First-principles data

| Crystal | Case | Method | Remark | Initial-state Ga 1s core-level shift (CLS) from the mean Ga binding energy in the defect-free film [eV] | Initial-state Ga 1s core-level binding energy shift relative to the same atom in the defect-free structure [eV] |
|---|---|---|---|---|---|
| am-Ga2O3 | Ga atom (bonded to 5 O; 2.92 Å from the defect) at interstitial H (charge +1; as a hydroxyl; nearest metals Ga at 2.3 Å, Ga at 2.6 Å, Ga at 2.7 Å, Ga at 2.7 Å and Ga at 2.9 Å) | r2SCAN | not checked against measurements; a learned potential made the glass; without the cell's charged background, about 0.2 eV higher per unit of positive charge; with the core hole its sign may differ | -0.36 | 0.12 |
| amorphous Ga-Zn oxide (Ga:Zn = 5:1) | Ga atom (bonded to 4 O; 2.94 Å from the defect) at an O vacancy with one H 2.4 Å away (charge -1; as H on metal; the missing O was bonded to 2 Ga and 1 Zn; the metals nearest to the vacant site are Ga at 1.5 Å, Zn at 1.7 Å, Ga at 2.1 Å, Ga at 2.6 Å and Ga at 2.9 Å) | r2SCAN | not checked against measurements; a learned potential made the glass; metals trap two of the electrons; without the cell's charged background, about 0.2 eV higher per unit of positive charge; with the core hole its sign may differ | -0.07 | -0.05 |
| amorphous 1:4:1 indium-gallium-zinc oxide | Ga atom (bonded to 4 O; 3.76 Å from the defect) at interstitial H (charge +1; as a hydroxyl; nearest metals Ga at 2.3 Å, Ga at 2.4 Å, Zn at 2.5 Å, Zn at 2.6 Å and Ga at 3.1 Å) | r2SCAN | not checked against measurements; a learned potential made the glass; without the cell's charged background, about 0.2 eV higher per unit of positive charge; with the core hole its sign may differ | 0.07 | 0.12 |